DFT results

| Crystal | Symmetry | System | Method | Remark | Result |
|---|---|---|---|---|---|
| Nb2InC MAX phase | P63/mmc | r2SCAN structure | DFT-r2SCAN | - | mean Fermi velocity v_F 5.41 ×10⁵ m/s |
| [Zn(NH2OH)(OH)(H2O)4]⁺(aq) | - | octahedral, singlet, ligand bound by 1 amine N, protonated at O on N; ligand, in any protonation state: hydroxylamine | ωB97M-V/SMD//B3LYP-D4 with no outer waters | - | Zn–N(amine) Wiberg bond index 0.14; Wiberg bond order of the Zn–hydroxide bond 0.18; lowest Zn–O(H2O) WBI 0.09; largest Zn–water Wiberg bond order 0.10 |
| bare W(110) surface | - | reaction C5H5* + H* → CpH (ligand's removal by adsorbed hydrogen; following CpH → C5H5* + H*), A = 1.13 nm² per surface cell | transition-state theory on rev-vdW-DF2//r2SCAN+rVV10 | not checked against measurements; the products lie above the transition state | decadic logarithm of the kinetic constant for passing over the barrier, k in s⁻¹, at 100 °C 1.4; decadic logarithm of the kinetic constant for passing over the barrier, k in s⁻¹, at 200 °C 3.9; decadic logarithm of the kinetic constant for passing over the barrier, k in s⁻¹, at 300 °C 5.6; decadic logarithm of the kinetic constant for passing over the barrier, k in s⁻¹, at 400 °C 6.7 |
| rock-salt ScP | Fm-3m | r2SCAN structure | HSE06 + Boltzmann transport with a constant mean free path | the same calculation in r2SCAN missed its lab check; the mean Hall coefficient's sign depends on the scattering that is assumed | low-field ordinary Hall constant at 295 K (positive if hole-like) -7.52 ×10⁻¹⁰ m³/C |